First-principles data

| Formula | System | Functional | Remark | Result |
|---|---|---|---|---|
| Si₂Te₃ glass | - | r2SCAN+rVV10 | a learned potential made the glass | harmonic vibrational heat capacity per unit mass at 100 K 0.176 J/(g K); harmonic vibrational heat capacity per unit mass at 150 K 0.213 J/(g K); harmonic vibrational heat capacity per unit mass at 200 K 0.236 J/(g K); harmonic vibrational heat capacity per unit mass at 250 K 0.250 J/(g K); harmonic vibrational heat capacity per unit mass at 300 K 0.259 J/(g K); harmonic vibrational heat capacity per unit mass at 400 K 0.269 J/(g K) |
| glassy Co-Zr-Fe-B (20 at.% Zr, 19 at.% Fe and 7 at.% B, balance Co) | - | r²SCAN | a learned potential made the glass | ρ 7.85 g/cm^3 |
| Hf-Sc-Si-O glass (cation ratio Hf:Sc:Si = 87:8:5) | - | r2SCAN with HSE06's shift | a learned potential made the glass | calculated Tauc optical gap 5.454 eV; index of refraction at 633 nm 2.075 |
| amorphous Ge47As16Se37 | - | r2SCAN+rVV10 | a learned potential made the glass | harmonic vibrational heat capacity per unit mass at 100 K 0.222 J/(g K); harmonic vibrational heat capacity per unit mass at 150 K 0.270 J/(g K); harmonic vibrational heat capacity per unit mass at 200 K 0.294 J/(g K); harmonic vibrational heat capacity per unit mass at 250 K 0.306 J/(g K); harmonic vibrational heat capacity per unit mass at 300 K 0.313 J/(g K); harmonic vibrational heat capacity per unit mass at 400 K 0.321 J/(g K) |
| Se-Ge glass (24 at.% Ge, balance Se) | - | HSE06 | a learned potential made the glass | calculated gap without tail states 2.441 eV |
| titanium silicon germanium lanthanum oxide glass (Ti₀.₇Si₀.₁₅Ge₀.₀₉La₀.₀₆O₁.₉₇) | - | r2SCAN+rVV10 | a learned potential made the glass | mean Z*_Ge 4.02 e; mean Z*_La 4.42 e; mean Z*_O -2.38 e; mean Z*_Si 3.87 e; mean Z*_Ti 4.96 e |
| Si-Zr-La-O glass (cation ratio Si:Zr:La = 83:12:5) | - | r2SCAN+rVV10 | a learned potential made the glass; this method failed its lab check; its conductivities tend to be low | Allen–Feldman thermal conductivity κ_AF at T = 100 K 0.424 W/(m·K); Allen–Feldman thermal conductivity κ_AF at T = 150 K 0.567 W/(m·K); Allen–Feldman thermal conductivity κ_AF at T = 200 K 0.665 W/(m·K); Allen–Feldman thermal conductivity κ_AF at T = 250 K 0.736 W/(m·K); Allen–Feldman thermal conductivity κ_AF at T = 400 K 0.867 W/(m·K); Allen–Feldman thermal conductivity κ_AF at T = 500 K 0.916 W/(m·K) |
| Si₀.₆₇₇C₀.₃₂₃:H glass (35 at.% H, 1.864 g/cc) | - | r2SCAN+rVV10 | a learned potential made the glass; the alloy has partly unmixed | harmonic vibrational heat capacity per unit mass at 500 K 1.17 J/(g K); harmonic vibrational heat capacity per unit mass at 600 K 1.26 J/(g K) |
| amorphous Ga2O3 | Ca on Ga's site, mean over sites | HSE06 | this method missed its lab check; a learned potential made the glass | vertical charge transition level above the VBM, charge 0 to -1 2.67 eV; E_C − E_t, vertical transition 0 → -1 1.06 eV |
| HZO glass (Hf:Zr = 83:17) | - | r2SCAN+rVV10 | a learned potential made the glass; this method failed its lab check; its conductivities tend to be low | Allen–Feldman thermal conductivity κ_AF at T = 100 K 0.420 W/(m·K); Allen–Feldman thermal conductivity κ_AF at T = 150 K 0.586 W/(m·K); Allen–Feldman thermal conductivity κ_AF at T = 200 K 0.711 W/(m·K); Allen–Feldman thermal conductivity κ_AF at T = 250 K 0.802 W/(m·K); Allen–Feldman thermal conductivity κ_AF at T = 400 K 0.949 W/(m·K); Allen–Feldman thermal conductivity κ_AF at T = 500 K 0.994 W/(m·K) |
| barium titanium tellurium oxide glass (Ba₀.₃₄Ti₀.₀₇Te₀.₅₉O₁.₆₆) | - | r2SCAN+rVV10 | a learned potential made the glass | ρ 5.19 g/cm^3 |
| Se-In-Sb-Ge glass (19 at.% In, 19 at.% Sb and 13 at.% Ge, balance Se) | - | r2SCAN+rVV10 | a learned potential made the glass | ρ 5.376 g/cm^3; elastic modulus 28.692 GPa; average CN 3.207; average distance between bonded atoms 2.672 Å; per-atom formation energy -0.282 eV/atom |